Computed values

With r²SCAN+rVV10, we obtain for Pt7S8 (No. 47) a shear modulus of 32 GPa and a Young's modulus of 89 GPa. With rev-vdW-DF2, we obtain for NaLa2BiSeS (No. 160) a net magnetic moment of 0.0 μB per atom. Calculations on Sb2OSeS (No. 2) with HSE06+D3 yield a calculated band gap of 1.6 eV. Calculations on Cu2Ta4O11 (No. 15) with r²SCAN+U yield a density of 8.16 g/cm³ and an energy above competing phases of 24 meV/atom.